Calculated properties

PBEsol run on Hf5Co4Ni in P4/mmm, +3% (001) biaxial strain, out-of-plane dimension fixed finished: density of states within about 0.2 eV of the Fermi energy = 1.058 states/eV per atom, spin polarization near E_F = -14.97 %, highest spin magnetic moment among all atomic sites = 0.837 μB, direction-averaged in-plane stress σ_ip (positive for tension) = 9.998 GPa
PBE run on HfWO4 in Cmmm, -0.5% biaxial strain in the (001) plane finished: density of states within about 0.2 eV of the Fermi energy = 0.766 states/eV per atom, strain energy per atom = 0.605 meV/atom, direction-averaged in-plane stress σ_ip (positive for tension) = -1.403 GPa
PBEsol run on La2PdCuSb4 in P-4m2, +3% (001) biaxial strain, out-of-plane dimension fixed finished: density of states within about 0.2 eV of the Fermi energy = 0.412 states/eV per atom, strain energy per atom = 21.08 meV/atom, direction-averaged in-plane stress σ_ip (positive for tension) = 4.378 GPa
PBEsol run on In2NP in P3m1, +0.8% equibiaxial strain in (10-10) finished: density of states within about 0.2 eV of the Fermi energy = 0.131 states/eV per atom, strain energy per atom = 1.101 meV/atom, direction-averaged in-plane stress σ_ip (positive for tension) = 1.146 GPa
AM05 run on Mg3B5C in Amm2, -2.4% equibiaxial strain in (010) finished: density of states within about 0.2 eV of the Fermi energy = 0.149 states/eV per atom
r2SCAN run on WTi3Si4 in Pmm2, at p = 2 GPa finished: density of states within about 0.2 eV of the Fermi energy = 0.436 states/eV per atom
r2SCAN run on Ca2SbTaO6 in P4/mmm finished: density of states within about 0.2 eV of the Fermi energy = 0.175 states/eV per atom
r2SCAN run on TiSnSe4, sheet, on the lattice of HfSnSe4 (remark: doubtful) finished: density of states within about 0.2 eV of the Fermi energy = 0.196 states/eV per atom
r2SCAN run on SnSeTe, sheet, in the WSeTe lattice finished: density of states within about 0.2 eV of the Fermi energy = 0.376 states/eV per atom
LDA run on PbHgTe2 in R-3m finished: density of states within about 0.2 eV of the Fermi energy = 0.301 states/eV per atom, average v_F = 6.966 10⁵ m/s, polycrystalline shear modulus in the Voigt-Reuss-Hill approximation = 20.46 GPa, Young's modulus (Voigt–Reuss–Hill average) = 55.40 GPa, C11 = 88.92 GPa, C12 = 50.52 GPa
LDA run on MoReSe4 in P-6m2 finished: density of states within about 0.2 eV of the Fermi energy = 0.623 states/eV per atom, highest spin magnetic moment among all atomic sites = 0.000 μB
PBEsol run on CrTiSiN in R3m, -2% equibiaxial strain in (0001) finished: density of states within about 0.2 eV of the Fermi energy = 0.981 states/eV per atom, average v_F = 2.255 10⁵ m/s, spin polarization near E_F = -8.98 %, highest spin magnetic moment among all atomic sites = 0.296 μB, strain energy per atom = 9.027 meV/atom, direction-averaged in-plane stress σ_ip (positive for tension) = -5.816 GPa
PBEsol run on ordered In0.75Ga0.25Se in Cmmm finished: density of states within about 0.2 eV of the Fermi energy = 0.384 states/eV per atom
PBEsol run on SrPbNbTiO6 in I-4 finished: density of states within about 0.2 eV of the Fermi energy = 0.221 states/eV per atom
LDA run on ruthenarsenite (RuAs), -1% [001] uniaxial strain finished: density of states within about 0.2 eV of the Fermi energy = 0.794 states/eV per atom
revTPSS run on PtNiGeSi in P21/m, +3% [010] uniaxial strain finished: density of states within about 0.2 eV of the Fermi energy = 0.377 states/eV per atom
PBE run on ordered CdS0.5Se0.5 in R-3m, at p = 0.5 GPa (remark: doubtful) finished: density of states within about 0.2 eV of the Fermi energy = 0.103 states/eV per atom
rev-vdW-DF2 run on CdI2-type IrTe2, -0.75% equibiaxial strain in (11-20) finished: density of states within about 0.2 eV of the Fermi energy = 0.652 states/eV per atom, average v_F = 5.115 10⁵ m/s, strain energy per atom = 0.735 meV/atom, direction-averaged in-plane stress σ_ip (positive for tension) = -0.693 GPa
LDA run on VRhCd2 in Fm-3m (remark: doubtful) finished: density of states within about 0.2 eV of the Fermi energy = 1.416 states/eV per atom, average v_F = 1.290 10⁵ m/s
r2SCAN run on SnSi3CGe3 in Pm, +3% biaxial strain in the (001) plane, other dimensions held finished: density of states within about 0.2 eV of the Fermi energy = 0.115 states/eV per atom, strain energy per atom = 19.95 meV/atom, direction-averaged in-plane stress σ_ip (positive for tension) = 5.114 GPa
TPSS run on cubic perovskite BaNbO3 in Pm-3m finished: density of states within about 0.2 eV of the Fermi energy = 0.249 states/eV per atom
LDA run on HfSiP2I2 in Pm, at p = 0.5 GPa finished: density of states within about 0.2 eV of the Fermi energy = 0.131 states/eV per atom
r2SCAN run on Co4HfZrSi4 in Cmmm finished: density of states within about 0.2 eV of the Fermi energy = 0.457 states/eV per atom
AM05 run on Ag3Au3Sn2 in R-3m finished: density of states within about 0.2 eV of the Fermi energy = 0.244 states/eV per atom